{"formula": "Ta", "sg": "Im-3m", "case": "random substitution of tantalum by germanium, N_defects/N_sites = 3.0/100", "xc": "DFT (PBEsol)", "N(EF) [states/(eV atom)]": 1.2}
{"formula": "TiSi2", "sg": "Fddd", "case": "random substitution of titanium by hafnium, concentration 74% on the titanium sublattice, 24.8 per 100 sites overall", "xc": "LDA on PBEsol geometries", "N(EF) [states/(eV atom)]": 0.34}
{"formula": "NiAl", "sg": "Pm-3m", "case": "randomly placed Ag atoms on Al sites, 6.1 per 100 lattice sites, or 12% of the Al sites", "xc": "LDA on PBEsol geometries", "N(EF) [states/(eV atom)]": 0.46}